Computed values

r2SCAN on r2SCAN+rVV10 geometries gives a surface Pd atom (bonded to 9 Pd, and to Mo of the adsorbate; 0.1 Å below the adsorbate-free surface's top heavy atom; one of 2 alike) beside the adsorbed product of the step MoCl5 → MoCl4* + Cl* on clean Pd(111) (areal coverage of 0.95 per square nanometer) (remark: may be in another magnetic state; the product may have lower forms; may include a change of magnetic state) a q_Bader(Pd) with the core hole (hole charge included) of 0.15 e.